DFT (PBEsol) predicts that LaCu2BiO2Se2 (P4mm, no. 99) (+1.5% biaxial (100) strain at constant perpendicular cell length) has an energy relative to the unstrained cell of 4.462 meV/atom and a mean in-plane stress, positive in tension of 2.680 GPa.